Calculations on a single Mo adatom at a close-packed step of Mo(110) with transition-state theory on PBEsol with r2SCAN+rVV10's prefactor (remark: the same calculation in r2SCAN+rVV10 missed its lab check on barriers; the prefactor is assumed, and may be tenfold off) yield an exchange-mediated step-descent rate per path, 25 °C of 20 s⁻¹, an exchange-mediated step-descent rate per path, 100 °C of 3200 s⁻¹, an exchange-mediated step-descent rate per path, 250 °C of 1.1e+06 s⁻¹ and an exchange-mediated step-descent rate per path, 400 °C of 2.7e+07 s⁻¹.
Calculations on a single substitutional Ge impurity in the surface plane of W(100) with RPBE on rescaled rev-vdW-DF2 geometries (remark: the same calculation in rev-vdW-DF2 missed its lab check on pure metals) yield a substitution energy of Ge for W relative to bulk Ge and bulk W of -1.56 eV and a solute segregation energy (zero at the corresponding site 4.6 Å deep, negative where this site is more stable) of -3.11 eV.
Calculations on gaseous AlH(OMe)2 (name: hydridodimethoxoaluminium) with ωB97X-D3(BJ) yield an Al Hirshfeld charge of 0.65 e, a Hirshfeld charge on the terminal H atom bonded to the central Al of -0.14 e and a stockholder (Hirshfeld) charge per MeO ligand of -0.25 e.
With r2SCAN+rVV10, we obtain for Pbcn-phase HfO2 with In substituting 12.5% of the cations, compensated by O vacancies at 3.12% of O sites (relaxed lattice parameters and positions (zero stress), one Hf28In4O62 SQS, no configurational averaging) (remark: not checked against measurements) an E − E_Pca2_1 of 77.0 meV per formula unit.
Calculations on C on O's site next to interstitial H in monoclinic HfO2 (space group P21/c) (on the O site with 3 Hf neighbours at a mean 2.08 Å, net spin 1 μB at charge +2 and 0 μB at charge +1) with HISS (remark: it has rearranged away from the named sites; one charge is never the lowest (negative U); the host also self-traps holes; such values missed their lab check) yield a vertical luminescence energy for valence-band hole capture, initial defect charge +1 of 1.80 eV and a vertical excitation energy from the VBM to the defect level, initial charge state +2 of 4.25 eV.
With r2SCAN+rVV10, we obtain for a C atom (bonded to H, O and C) of gaseous acetaldehyde (MeCHO) (free gas-phase molecule) an internuclear distance of the carbon-hydrogen bond of 1.11 Å, an internuclear distance of the carbon-oxygen bond of 1.20 Å and a bond distance R(C–C) of 1.50 Å.
Calculations on an O vacancy near the interface of amorphous Al2O3 on β-Ga2O3(-201) (0.8 Å into the β-Ga2O3 from interface 2, at a site bonded to 3 Ga) with DFT (r2SCAN) (remark: one site in one model; a metastable level in HSE06; includes a wider rearrangement of the stack; the same calculation in HSE06 missed its lab check) yield an E(+2/+1) − E_V(β-Ga2O3) of 2.51 eV.
With ωB97M-V with measured sublimation enthalpies, we obtain for the reaction 1/2 [IrCl3]2(g) + 3/4 N2H4(g) → Ir(s) + 3/4 N2(g) + 3 HCl(g) (remark: this method missed its lab check) a reaction enthalpy at 298 K of -3.06 eV.
With HSE06 on r2SCAN+rVV10 geometries, we obtain for an α-PbO2-type TiO2 supercell (8 formula units) containing 3 Zr on the Ti sublattice (P1, one SQS, σ_ij = 0) (remark: not checked against measurements; the α-PbO2-type cell's phonons weren't tested) a calculated VBM–CBM gap of 4.57 eV.
With r2SCAN+rVV10, we obtain for HfCl4 adsorbed on a full inhibitor layer of (dimethylamino)trimethylsilane (bound by SiMe3(NMe2) + H* → SiC3H9* + C2H7N; 2.8 per nm²), less one molecule per cell, on amorphous SiO2 with 4.1 OH per 100 Å² of surface (A = 1.45 nm² per cell) (remark: one patch of a glass that a learned potential made; the slab has a lower form) a minimum Hf(molecule)–O(surface) distance of 2.35 Å, a precursor Hf height relative to the top of the undisturbed layer (highest heavy atom) of -0.4 Å and a net charge of the adsorbed molecule by Bader charge analysis of -0.06 e.
With DFT (PBEsol), we obtain for a vacant O site next to a Cl atom occupying an O lattice site in zircon-type ZrSiO4 (most stable configuration on the diffusion path) (remark: not checked against measurements) an Ω_rel for q = +3 with E_F at the valence-band maximum of 9.7 Å³ and a relaxation volume in charge state +3 with the Fermi level at the conduction band minimum of 22.1 Å³.
With harmonic transition-state theory on r2SCAN+rVV10//rev-vdW-DF2, we obtain for the dissociation of adsorbed SiH3Cl into adsorbed SiH3 and Cl on Ni/Si-terminated NiSi(010) (b < a < c setting) (remark: the same calculation in rev-vdW-DF2 missed its lab check on barriers; a pose with a barely broken bond is lower) a log10 of the reverse rate constant in s⁻¹ at 300 °C, per site at unit coverages of 5.2.